When a polar o-phase (Pca21) HfO2 (111) film with 6 layers of metal ions and vacuum on both sides (polar c axis, 1 OH⁻ and 1 H⁺ on the positive and negative faces respectively, doping 2 Al_Hf and 1 O vacancy per 45 Å², dopants at the negative-face surface cation layer) is calculated with r²SCAN+rVV10 (remark: not checked against measurements; includes a lasting rearrangement of the host), the ⟨ECoN⟩ of Al is 4.0, the average bond length d_avg at the Al site is 1.790 angstrom, the ⟨q_Bader⟩ of Al is 2.48 e, the closest Al···Al contact distance is 2.97 angstrom, the shortest Al–vacancy distance d(Al–V_O) is 2.58 angstrom and the mean change of the bond vectors well away from the dopants is 0.00 angstrom.